InVSbF6 in P3
functional: r2SCAN+U+rVV10 shifted to the HSE06 gap
ordinary index n_o at 589 nm (E ⊥ c): 1.89
refractive index at 589 nm for light polarized along c: 1.80